Calculated properties

Crystal & Space group & Case & Method & Remark & Result \\
\hline
Si$_{6}$GeC$_{5}$ & P31m & - & HSE06@PBE & doubtful: the k-points may have missed a band edge, or a crossing of bands & computed band gap 2.34 eV \\
Sn$_{4}$GeSiO$_{8}$ & P3m1 & - & PW91 & doubtful & hole mass (harmonic mean over directions) 0.864 m_e \\
AlBN$_{2}$ & Amm2 & at 6 gigapascals & PBE+D3(BJ) & - & lattice constant a 5.623 Å; lattice constant b 2.752 Å; lattice constant c 14.93 Å; density 2.839 g/cm³; mean distance to the nearest neighbour 1.551 Å; shortest distance from B to its first shell of neighbours 1.373 Å \\
TaMoN$_{2}$ & P$\bar{6}$m2 & - & rev-vdW-DF2 & - & volume 10.5 Å³/atom \\